DFT results

formula & symmetry & functional & result \\
\hline
monoclinic Cu₂Fe₂Ge₄O₁₃ & P2₁/m, No. 11 & r²SCAN+U & EFG V_zz (Cu) -13.5 ×10²¹ V/m²; asymmetry parameter of the electric field gradient at Cu 0.27; magnitude of the Cu quadrupole coupling constant 72.0 MHz; position of the highest-frequency peak in the copper NQR spectrum 36.4 MHz; EFG V_zz (Fe) -3.46 ×10²¹ V/m²; asymmetry parameter of the electric field gradient at Fe 0.62 \\
monoclinic AgBr₆CsLa & C2, No. 5 & r²SCAN+rVV10 & EFG V_zz (Cs) -4.10 ×10²¹ V/m²; asymmetry parameter of the electric field gradient at Cs 0.12; magnitude of the Cs quadrupole coupling constant 0.340 MHz; position of the highest-frequency peak in the cesium NQR spectrum 0.073 MHz; EFG V_zz (Ag) -2.80 ×10²¹ V/m²; asymmetry parameter of the electric field gradient at Ag 0.09 \\
Cr2Fe3Al3 & Immm & r2SCAN meta-GGA & EFG V_zz (Cr) 1.07 ×10²¹ V/m²; asymmetry parameter of the electric field gradient at Cr 0.51; magnitude of the Cr quadrupole coupling constant 3.89 MHz; position of the highest-frequency peak in the chromium NQR spectrum 2.03 MHz \\
cubic Nb₆SnTa & Pm3̄, No. 200 & r2SCAN meta-GGA & EFG V_zz (Ta) 0.00 ×10²¹ V/m²; EFG V_zz (Nb) -11.1 ×10²¹ V/m²; asymmetry parameter of the electric field gradient at Nb 0.87; magnitude of the Nb quadrupole coupling constant 86.1 MHz; position of the highest-frequency peak in the niobium NQR spectrum 13.4 MHz; EFG V_zz (Sn) 0.00 ×10²¹ V/m² \\
monoclinic CsRbSSe₂Si & C2/m, No. 12 & r²SCAN+rVV10 & EFG V_zz (Cs) 4.86 ×10²¹ V/m²; asymmetry parameter of the electric field gradient at Cs 0.85; magnitude of the Cs quadrupole coupling constant 0.403 MHz; position of the highest-frequency peak in the cesium NQR spectrum 0.080 MHz; EFG V_zz (Rb) 3.04 ×10²¹ V/m²; asymmetry parameter of the electric field gradient at Rb 0.02 \\
orthorhombic SiTa₃Te₆ & Pnma, No. 62 & r²SCAN+rVV10 & EFG V_zz (Si) -7.19 ×10²¹ V/m²; asymmetry parameter of the electric field gradient at Si 0.59 \\
PtAuAl4 & P4/mmm & r2SCAN meta-GGA & EFG V_zz (Al) -0.93 ×10²¹ V/m²; asymmetry parameter of the electric field gradient at Al 0.84; magnitude of the Al quadrupole coupling constant 3.29 MHz; position of the highest-frequency peak in the aluminum NQR spectrum 0.893 MHz \\
NbRh5Zn2 & I4/mmm & r2SCAN meta-GGA & EFG V_zz (Nb) -1.59 ×10²¹ V/m²; asymmetry parameter of the electric field gradient at Nb 0.00; magnitude of the Nb quadrupole coupling constant 12.3 MHz; position of the highest-frequency peak in the niobium NQR spectrum 2.05 MHz; EFG V_zz (Zn) -0.95 ×10²¹ V/m²; asymmetry parameter of the electric field gradient at Zn 0.00 \\
hexagonal Au₂Mg₃Y₃Zn & P6̄2m, No. 189 & r2SCAN meta-GGA & EFG V_zz (Y) 4.38 ×10²¹ V/m²; asymmetry parameter of the electric field gradient at Y 0.20; EFG V_zz (Mg) 0.42 ×10²¹ V/m²; asymmetry parameter of the electric field gradient at Mg 0.33; magnitude of the Mg quadrupole coupling constant 2.03 MHz; position of the highest-frequency peak in the magnesium NQR spectrum 0.595 MHz \\
monoclinic CsNpO₄ & P2₁/c, No. 14 & r2SCAN meta-GGA & EFG V_zz (Cs) -5.88 ×10²¹ V/m²; asymmetry parameter of the electric field gradient at Cs 0.86; magnitude of the Cs quadrupole coupling constant 0.488 MHz; position of the highest-frequency peak in the cesium NQR spectrum 0.096 MHz \\
VRhPd2 & Pmmn & r2SCAN meta-GGA & EFG V_zz (V) -1.08 ×10²¹ V/m²; asymmetry parameter of the electric field gradient at V 0.57; magnitude of the V quadrupole coupling constant 1.36 MHz; position of the highest-frequency peak in the vanadium NQR spectrum 0.282 MHz; EFG V_zz (Rh) -4.19 ×10²¹ V/m²; asymmetry parameter of the electric field gradient at Rh 0.73 \\
cubic La₁₂Ni₆Si & Im3̄, No. 204 & r2SCAN meta-GGA & EFG V_zz (La) -5.64 ×10²¹ V/m²; asymmetry parameter of the electric field gradient at La 0.67; magnitude of the La quadrupole coupling constant 28.1 MHz; position of the highest-frequency peak in the lanthanum NQR spectrum 5.74 MHz; EFG V_zz (Ni) 6.85 ×10²¹ V/m²; asymmetry parameter of the electric field gradient at Ni 0.43 \\